Mg1 Si1 Sr1 (Pnma), (101) face, top layer SrSi, then Sr, from the bulk band edges; hybrid DFT (HSE06); IP 2.54 eV
silicon(IV) oxide (SiO₂) (Cc), (010) face, top layer O, then Si, from the bulk band edges; DFT (r2SCAN); IP 9.50 eV; vs expt.: SiO2 (amorphous): ionisation energy = 9.4 eV
Ga1 Mg1 Mo1 O4 (Imma), (001) face, top layer Ga, then Mo₂O₄, from the bulk band edges; hybrid DFT (HSE06); IP 5.27 eV
Sr6CaZr(BO3)6 (R-3), (10-11) surface, ending in O over B, from the bulk band edges; DFT (r2SCAN); IP 6.83 eV
Ge1 O6 Sr1 W1 (P312), (112̄2) face, top layer half a plane of O, then O, half a plane of O and SrGeW, from the bulk band edges; DFT (r2SCAN); IP 8.38 eV
BaMg2F6 (P4/mmm), (100) surface, ending in half a plane of BaF2 over Mg2F4, from the bulk band edges; DFT (r2SCAN); IP 7.84 eV
melilite-type Na₂ZnV₂O₇, (001) face, top layer 2 Na, then 2 O, from the bulk band edges; hybrid DFT (HSE06); IP 6.55 eV
lithium manganese(III,IV) oxide (LiMn₂O₄) (C2/m), (110) face, top layer Li, then 3 O, from the bulk band edges; hybrid DFT (HSE06); IP 6.76 eV
B1 Cr1 O4 Pb1 (Pnma), (101) face, top layer B, then Pb, from the bulk band edges; hybrid DFT (HSE06); IP 5.79 eV
C6 Co1 Cs2 Li1 N6 (Fm3̄m), (110) face, top layer 2 N, then 2 C, from the bulk band edges; DFT (r2SCAN); IP 8.04 eV
La10 S19 (P4₂/n), (101) face, top layer half a plane of S, then LaS, from the bulk band edges; hybrid DFT (HSE06); IP 5.27 eV
Sr3ZnNb2O9 (P-3m1), (11-21) surface, ending in O (out of NbO2) over SrO, NbO (out of NbO2) and SrO, from the bulk band edges; hybrid DFT (HSE06); IP 6.19 eV
Al1 Ca3 Na3 P4 (P6₃mc), (213̄0) face, top layer Na (out of NaCa), then Ca, Na (out of NaAlP), P, P, Ca, Na, P, AlP (out of NaAlP), Ca (out of NaCa) and NaCa, from the bulk band edges; hybrid DFT (HSE06); IP 2.83 eV
ordered CdSn₀.₅Si₀.₅As₂ (I4̄), (110) face, top layer As, then CdSn, from the bulk band edges; hybrid DFT (HSE06); IP 5.24 eV
stronadelphite (strontium fluoroapatite), (101̄0) face, top layer SrO₂, then Sr₂O, from the bulk band edges; hybrid DFT (HSE06); IP 6.91 eV
Rh5 Sb5 Ta4 (I4̄), (110) face, top layer half a plane of Sb, then Rh, from the bulk band edges; hybrid DFT (HSE06); IP 5.02 eV